Q: What does DFT (r2SCAN) give for Y3MgAl (space group Cmcm)?
A: The field gradient Vzz (Mg) is -0.09 ×10²¹ V/m², the field gradient's asymmetry (Mg) is 0.62, the quadrupole coupling size (Mg) is 0.447 MHz, the highest NQR line (Mg) is 0.126 MHz, the field gradient Vzz (Al) is -0.08 ×10²¹ V/m² and the field gradient's asymmetry (Al) is 0.32.

Q: What does hybrid DFT (HSE06) give for Ba8Y4Cu12O27 (space group C2/m)?
A: The sizes of the largest moments within atomic spheres (Cu) is 0.68 μB.

Task: estimate the r²SCAN+rVV10 result for AgRuBrCl6 (space group P1).
Answer: hole mass (at 16° from [11−1]) 3.1 m_e, hole mass (at 5° from [1−10]) 11 m_e and hole mass (at 11° from [111]) 14 m_e

Q: What does DFT (r2SCAN) give for orthorhombic MnRuSi (space group Pnma)?
A: The largest spin moment within a sphere is 3.78 μB and the best other order less best altermagnet is -56 meV per magnetic atom.

Task: estimate the r²SCAN+rVV10 result for SrSb2 (space group Pnma).
Answer: plasma frequency 1.07 eV, rms Fermi velocity 3.33 ×10⁵ m/s, resistivity times mean free path 153 ×10⁻¹⁶ Ω m², lowest plasma frequency 0.73 eV, highest plasma frequency 1.45 eV and resistivity times mean free path along best axis 94.2 ×10⁻¹⁶ Ω m²

Task: estimate the DFT (r2SCAN) result for ZnMnGa4S8 (space group C2).
Answer: elastic constant (C44) 40.4 GPa, elastic constant (C55) 17.8 GPa, elastic constant (C66) 40.6 GPa, elastic constant (C15) 1.6 GPa, elastic constant (C25) 0.1 GPa and elastic constant (C35) -1.7 GPa

Task: estimate the DFT (r2SCAN) result for tetragonal V₂RhIr (space group P4/mmm).
Answer: states at the Fermi level per eV per atom of its element (V 3d) 1.13, states at the Fermi level per eV per atom of its element (Rh 4d) 0.36 and states at the Fermi level per eV per atom of its element (Ir 5d) 0.33

Task: estimate the r²SCAN+rVV10 result for BaMgBiSb (space group I4/mmm).
Answer: width of hyperbolic range 1.20 eV and mean interband ε2 from 800 to 2500 nm 4.5